Simulation summary

When the (001) face of NbCoSi (space group P4/nmm, #129) (12.3 Å film) is calculated with r²SCAN+rVV10 (remark: doubtful: it includes the strain energy of another functional's geometry), the surface formation energy is 2.81 J/m².

We ran GGA-PBEsol on the (101) face of YCu$_{4}$Zn$_{2}$ (space group I4/mmm, #139) (7.8 Å film) and found that its surface formation energy is 1.66 J/m².

When the (11-20) face of BeZn$_{4}$S$_{5}$ (space group R3m, #160) (3.7 Å film) is calculated with r²SCAN+D3(BJ)-ATM (remark: doubtful: it includes the strain energy of another functional's geometry), the surface formation energy is 0.51 J/m².

We ran PET-MAD-S 1.6 (machine-learned potential) on the (110) face of Nb$_{2}$Mo$_{2}$CN$_{3}$ (space group P2/m, #10) (10.2 Å film) and found that its surface formation energy is 2.07 J/m².